First-principles data

Task: estimate the B2GP-PLYP-D3(BJ)//ωB97X-D3(BJ) result for the electron-attachment-induced cleavage of vapor-phase CH2ClI into neutral CH2I and the atomic chlorine anion (remark: not checked against measurements).
Answer: thermochemical onset at 0 K -0.23 eV

Task: estimate the PBE0-D3(BJ)//ωB97X-D3(BJ) result for the gas-phase dissociative ionization e⁻ + SeHPh → SeH⁺ + Ph + 2 e⁻ (remark: not checked against measurements).
Answer: thermochemical onset at 0 K 12.93 eV

Q: What does r2SCAN-D4//ωB97X-D3(BJ) give for the gas-phase dissociative ionization e⁻ + BBr3(PMe3) → BBr2(PMe3) + Br⁺ + 2 e⁻ (remark: not checked against measurements)?
A: The thermochemical onset at 0 K is 15.57 eV.

Task: estimate the ωB97M-V//ωB97X-D3(BJ) result for the gas-phase dissociative electron attachment e⁻ + SiCl2(NMe2) → SiCl(NMe2)⁻ + Cl (remark: not checked against measurements).
Answer: thermochemical onset at 0 K 2.44 eV

Task: estimate the ωB97M-V//ωB97X-D3(BJ) result for the gas-phase dissociative ionization e⁻ + MoCp2F → MoCp2⁺ + F + 2 e⁻ (remark: not checked against measurements).
Answer: thermochemical onset at 0 K 10.35 eV

Q: What does r2SCAN-D4//ωB97X-D3(BJ) give for the gas-phase dissociative ionization e⁻ + RuCl2Br2 → RuCl2Br⁺ + Br + 2 e⁻ (remark: not checked against measurements; a ground state's spin is unsure)?
A: The thermochemical onset at 0 K is 11.26 eV.

Task: estimate the B2GP-PLYP-D3(BJ)//ωB97X-D3(BJ) result for the gas-phase electron-impact dissociative ionization e + NbCl5(PH3) → NbCl5⁺ + PH3 + 2e (remark: not checked against measurements).
Answer: thermochemical onset at 0 K 10.84 eV

Q: What does B2GP-PLYP-D3(BJ)//ωB97X-D3(BJ) give for the gas-phase dissociative electron attachment e⁻ + Si(NMe2)2 → Si(NMe2) + NMe2⁻ (remark: not checked against measurements)?
A: The thermochemical onset at 0 K is 3.06 eV.

Task: estimate the PBE0-D3(BJ)//ωB97X-D3(BJ) result for the gas-phase dissociative ionization e⁻ + COF2 → CF2⁺ + O + 2 e⁻ (remark: not checked against measurements).
Answer: thermochemical onset at 0 K 18.03 eV

Q: What does r2SCAN-D4//ωB97X-D3(BJ) give for the electron-attachment-induced cleavage of vapor-phase GeH(NH2)3 into neutral Ge(NH2)3 and the atomic hydrogen anion (remark: not checked against measurements)?
A: The thermochemical onset at 0 K is 2.56 eV.

Q: What does CCSD(T)//ωB97X-D3(BJ) give for the gas-phase dissociative ionization e⁻ + Ge(O)Me → GeMe⁺ + O + 2 e⁻ (remark: not checked against measurements)?
A: The thermochemical onset at 0 K is 11.70 eV.

Task: estimate the ωB97M-V//ωB97X-D3(BJ) result for the gas-phase ion-pair formation e⁻ + Ta(vinyl)Cl4 → Ta(vinyl)Cl3⁺ + Cl⁻ + e⁻ (remark: not checked against measurements).
Answer: thermochemical onset at 0 K 6.98 eV

Task: estimate the CCSD(T)//ωB97X-D3(BJ) result for the gas-phase dissociative ionization e⁻ + BCl(NMe2) → B(NMe2)⁺ + Cl + 2 e⁻ (remark: not checked against measurements).
Answer: thermochemical onset at 0 K 12.06 eV

Q: What does B2GP-PLYP-D3(BJ)//ωB97X-D3(BJ) give for the dissociative (e,2e) reaction of gas-phase TeOF3 leading to neutral TeOF2 and the F⁺ ion (remark: not checked against measurements)?
A: The thermochemical onset at 0 K is 19.08 eV.

Q: What does ωB97M-V//ωB97X-D3(BJ) give for the electron-attachment-induced cleavage of vapor-phase AuBr3 into neutral AuBr2 and the atomic bromine anion (remark: not checked against measurements)?
A: The thermochemical onset at 0 K is -2.39 eV.

Task: estimate the ωB97M-V//ωB97X-D3(BJ) result for the gas-phase dissociative electron attachment e⁻ + Me2NNH2 → NMe2⁻ + NH2 (parent molecule: 1,1-dimethylhydrazine) (remark: not checked against measurements).
Answer: thermochemical onset at 0 K 2.13 eV

Task: estimate the PBE0-D3(BJ)//ωB97X-D3(BJ) result for the gas-phase dissociative ionization e⁻ + SiMe2F(NHSiMe3) → SiMeF(NHSiMe3) + CH3⁺ + 2 e⁻ (remark: not checked against measurements).
Answer: thermochemical onset at 0 K 13.92 eV

Task: estimate the r2SCAN-D4//ωB97X-D3(BJ) result for the gas-phase dissociative electron attachment e⁻ + phenol → Ph⁻ + OH (remark: not checked against measurements).
Answer: thermochemical onset at 0 K 3.68 eV

Q: What does B2GP-PLYP-D3(BJ)//ωB97X-D3(BJ) give for the gas-phase dissociative electron attachment e⁻ + HfF4(SMe2) → HfF3(SMe2)⁻ (as loosely held pieces) + F (remark: not checked against measurements)?
A: The thermochemical onset at 0 K is 6.30 eV.

Task: estimate the ωB97M-V//ωB97X-D3(BJ) result for the gas-phase dissociative ionization e⁻ + PhCF3 → Ph⁺ + CF3 + 2 e⁻ (parent molecule: trifluoromethylbenzene).
Answer: thermochemical onset at 0 K 12.88 eV

Task: estimate the r2SCAN-D4//ωB97X-D3(BJ) result for the gas-phase dissociative ionization e⁻ + Fe(OH)2 → Fe(OH) + OH⁺ + 2 e⁻ (remark: not checked against measurements; a ground state's spin is unsure).
Answer: thermochemical onset at 0 K 17.51 eV

Task: estimate the B2GP-PLYP-D3(BJ)//ωB97X-D3(BJ) result for the gas-phase dissociative electron attachment e⁻ + InOF → InO + F⁻ (remark: not checked against measurements).
Answer: thermochemical onset at 0 K 0.70 eV

Task: estimate the ωB97M-V//ωB97X-D3(BJ) result for the gas-phase dissociative ionization e⁻ + AlH(NCO) → AlH + NCO⁺ + 2 e⁻ (remark: not checked against measurements).
Answer: thermochemical onset at 0 K 15.31 eV

Task: estimate the B2GP-PLYP-D3(BJ)//ωB97X-D3(BJ) result for dissociative ionization of gaseous YCl2(SH) by electron impact to give YCl2 + SH⁺ + 2 e⁻ (remark: not checked against measurements).
Answer: thermochemical onset at 0 K 14.26 eV

Q: What does r2SCAN-D4//ωB97X-D3(BJ) give for the gas-phase dissociative electron attachment e⁻ + SiH3(OiPr) → SiH2(OiPr) + H⁻ (remark: not checked against measurements)?
A: The thermochemical onset at 0 K is 3.02 eV.

Task: estimate the CCSD(T)//ωB97X-D3(BJ) result for the gas-phase dissociative electron attachment e⁻ + BMeCl2 → BMeCl + Cl⁻ (remark: not checked against measurements).
Answer: thermochemical onset at 0 K 1.66 eV

Task: estimate the CCSD(T)//ωB97X-D3(BJ) result for the gas-phase dissociative electron attachment e⁻ + ZnMeEt → ZnEt⁻ + CH3 (remark: not checked against measurements).
Answer: thermochemical onset at 0 K 2.34 eV

Task: estimate the r2SCAN-D4//ωB97X-D3(BJ) result for the gas-phase dissociative ionization e⁻ + HONO → NO + OH⁺ + 2 e⁻ (parent molecule: nitrous acid).
Answer: thermochemical onset at 0 K 15.13 eV

Task: estimate the ωB97M-V//ωB97X-D3(BJ) result for Cl⁻ formation from gaseous AuCl2 by electron-induced ion-pair dissociation, leaving AuCl⁺ (remark: not checked against measurements).
Answer: thermochemical onset at 0 K 9.05 eV

Task: estimate the B2GP-PLYP-D3(BJ)//ωB97X-D3(BJ) result for the reaction SiH2I(g) + e⁻ → SiHI⁺(g) + H(g) + 2e⁻ (remark: not checked against measurements).
Answer: thermochemical onset at 0 K 11.14 eV

Task: estimate the PBE0-D3(BJ)//ωB97X-D3(BJ) result for the electron-attachment-induced cleavage of vapor-phase ReO(NH2) into neutral Re(NH2) and the atomic oxygen anion (remark: not checked against measurements).
Answer: thermochemical onset at 0 K 5.37 eV

Task: estimate the r2SCAN-D4//ωB97X-D3(BJ) result for the gas-phase dissociative ionization e⁻ + Si(nPr)Cl3 → Si(nPr)Cl2 + Cl⁺ + 2 e⁻ (remark: not checked against measurements).
Answer: thermochemical onset at 0 K 17.70 eV